DFT results

transition-state theory on rev-vdW-DF2//r2SCAN+rVV10 (no better than guessing on published processes) run on Si(100)-(2×1), with one Cl on each dimer atom versus amorphous SiO2 with 4.1 OH per nm², initial uptake of tetrakis(ethylmethylamido)hafnium with no inhibitor, precursor at 10 Pa (remark: this method missed its lab check on sticking probabilities; first steps on ideal surfaces, not a film's selectivity; one patch of a glass that a learned potential made; the limits are for a further step that takes 1 s or no time; the slab has a lower form; this approach missed its lab check on selectivity; uptake on Cl-terminated Si is rough; uptake on SiO2 may be too high) finished: log10(uptake rate on Cl-terminated Si / uptake rate on SiO2) at 150 °C (lower bound) = -41.7, log10(uptake rate on Cl-terminated Si / uptake rate on SiO2) at 250 °C (lower bound) = -38.0, log10(uptake rate on Cl-terminated Si / uptake rate on SiO2) at 350 °C (lower bound) = -35.7, upper bound of log₁₀ of the uptake rate on chlorine-terminated silicon relative to SiO2 at 150 °C = -17.9, upper bound of log₁₀ of the uptake rate on chlorine-terminated silicon relative to SiO2 at 250 °C = -16.2, upper bound of log₁₀ of the uptake rate on chlorine-terminated silicon relative to SiO2 at 350 °C = -15.0